First-principles data

The (100) surface plane of distrontium cerate (Sr₂CeO₄) (Pbam) (film 9.1 angstroms in thickness) was studied in r²SCAN, where its calculated energy band gap equals 2.26 eV.
The (110) surface of MnCo3B2 (Fmm2) (5.4 Å film) was studied in HSE, where its calculated energy band gap equals 0.00 eV.
Within HSE, the (100) surface plane of BaIrSnGe (P4/nmm) (film 8.4 angstroms in thickness) is found to have a calculated energy band gap of 0.00 eV.
Ti₆Ir₅ (Cmmm) was studied in HSE, where its calculated energy band gap equals 0.00 eV.
Within HISS+SOC, BaBi₂O₄ (C2/m) is found to have a calculated energy band gap of 4.06 eV.
Within HISS, the (112̄0) surface plane of Sr₂P (R3̄m) (film 6.7 angstroms in thickness) is found to have a calculated energy band gap of 0.00 eV.
The (010) surface of SrCa3Zn (Cm) (4.1 Å film) was studied in GGA-PBEsol, where its calculated energy band gap equals 0.00 eV.
The (100) surface of Cr2MnZnF8 (C2/m) (10.2 Å film) was studied in HSE (remark: not the ground state), where its calculated energy band gap equals 0.93 eV.
Within HSEsol, a 2D sheet of GeSbSe (C2/m) (2 ML) is found to have a calculated energy band gap of 0.81 eV.
Within RS-DDH, BaYAgSSe₂ (Cmcm) is found to have a calculated energy band gap of 2.37 eV.
The (010) surface plane of MnFe₄PtNi₂ (Cm) (film 6.8 angstroms in thickness) was studied in HSE, where its calculated energy band gap equals 0.00 eV.
The (001) surface of Mg2C3 (Pnnm) (3.7 Å film) was studied in SCAN, where its calculated energy band gap equals 1.82 eV.